* bare m-HfO2(-111) surface, C atom (in C9H24HfN3; bonded to 3 H and N; C-N 1.48 Å; one of 2 alike) of the adsorbed product of the step Hf(NEtMe)4 → Hf(NEtMe)3* + NEtMe*, coverage 0.76 per nm²: PBEsol ΔSCF on r2SCAN+rVV10 geometries (remark: its lab check passed, but had no case like this; the product may have lower forms) core-level C 1s binding energy (from the vacuum level of the adsorbate-free surface, calibrated to one measured line) 290.69 eV
* the aqueous oxidation of the Si-Si bond of Si(OH)-Si across the dimer of a nine-atom cage cut from Si(100) and capped with H (a cluster model of silicon) by peracetic acid, 3 further explicit waters, etchant at 1 mol/L, multistep oxidation: LC-ωPBE-D3(BJ)/SMD//B3LYP-D4 (remark: this method missed its lab check) Gibbs energy of the reactant complex relative to the separated reactants (25 °C) 9.2 kJ/mol, Gibbs energy of the intermediate relative to the separated reactants (adduct, 25 °C) 83.8 kJ/mol, Gibbs energy of the second transition state relative to the separated reactants (Si-O forms, Si-Si breaks and O-O breaks, 25 °C) 95.5 kJ/mol, Gibbs energy of the product complex relative to the separated reactants (25 °C) -490.7 kJ/mol